crystal  case  functional  remark  areal density of contacts from the film's O to the electrode's Ir [per nm²]  shortest length of contacts from the film's O to the electrode's Ir [Å]  mean length of contacts from the film's O to the electrode's Ir [Å]  areal density of contacts from the film's Zr to the electrode's Ir [per nm²]  shortest length of contacts from the film's Zr to the electrode's Ir [Å]  mean length of contacts from the film's Zr to the electrode's Ir [Å]
shorted capacitor of polar (Pca21) Hf0.5Zr0.5O2 (001) on Ti-ended TiN(111) and under Ir(111)  8 cation planes thick, ordered alloy, rock-salt TiN and fcc Ir strained to fit the film, abrupt single-domain model, polarization counted from cubic fluorite, polarized away from the top interface, at the interface that the polarization points away from  r2SCAN+rVV10  not checked against measurements; the top electrode is strained by up to 6.9%; the film became distorted at an interface  7.6  1.99  1.99  11.4  3.22  3.44